{"compound": "diamond cubic Si", "space_group": "Fd-3m", "system": "Al on Si's site next to interstitial Fe, charge 0, spin 3/2, about Cs symmetry, nucleus: Si with 3 Si at 2.34 to 2.35 Å, 1 Al at 2.47 Å and 1 Fe at 2.76 Å, 2.76 Å from the atom with the most spin, mean of 2 alike", "method": "DD-PBE0 on HSE06 geometries", "remark": "the isotropic part lacks core polarization", "²⁹Si isotropic hyperfine coupling constant [MHz]": -11.3, "anisotropic HF interaction constant b for ²⁹Si (defined by A∥ = a + 2b) [MHz]": -0.80}